{"compound": "PdO2F", "space_group": "C2221", "method": "DFT (PBEsol)", "formation enthalpy [eV/atom]": -0.53}
{"compound": "rhombohedral Sc2GeTe", "space_group": "R3m, rhombohedral", "method": "revTPSS", "formation enthalpy [eV/atom]": -1.04}
{"compound": "La2ScIn3Te6", "space_group": "Cm", "method": "r2SCAN meta-GGA", "formation enthalpy [eV/atom]": -1.13}
{"compound": "monoclinic ThCs2I2Br4", "space_group": "C2/m, monoclinic", "method": "r2SCAN meta-GGA", "formation enthalpy [eV/atom]": -2.09}
{"compound": "Ag3PO4", "space_group": "R3c", "method": "DFT-LDA", "formation enthalpy [eV/atom]": -1.19, "measured": "Ag3PO4 (cubic, P-43n): formation enthalpy = -990 kJ/mol (298 K)"}
{"compound": "rhombohedral Pt2KSe3", "space_group": "R-3m, rhombohedral", "method": "SCAN", "remark": "doubtful: it includes the strain energy of another functional's geometry", "formation enthalpy [eV/atom]": -0.77}
{"compound": "monoclinic ZnBeTeSe", "space_group": "Cc, monoclinic", "method": "HSE06 hybrid DFT", "formation enthalpy [eV/atom]": -0.70}
{"compound": "monoclinic Hg4Mg2Te5Se", "space_group": "Cm, monoclinic", "method": "r2SCAN meta-GGA", "formation enthalpy [eV/atom]": -0.51}